Computed values

1. Ag substituted for a single top-layer Si atom at the Mo/Si-terminated (110) face of the tetragonal phase of MoSi2: rev-vdW-DF2 z(Ag) − z(top atoms of clean surface) 0.61 Å, Ag offset from the lattice site 0.61 Å, r(Ag–nearest Si) 2.66 Å, r(Ag–nearest Mo) 2.78 Å, q_Bader(Ag) -0.23 e, maximum host-atom displacement 0.08 Å